At the LC-ωPBE level, a threefold-coordinated Si with two C and one O neighbours near the SiO2/3C-SiC(001) interface (0.8 Å into the 3C-SiC from interface 1, total charge 0, reaction: Si• + HF → Si-F + H) (remark: one path at one site in one model; the released atom ends up bonded, not free; not checked against measurements) shows an energy of the reaction-path starting point relative to the neutral dangling bond and HF at infinite separation of -0.14 eV and a transition-state energy, ETS, with the bare neutral dangling bond and HF in the gas phase as the energy zero of 1.41 eV.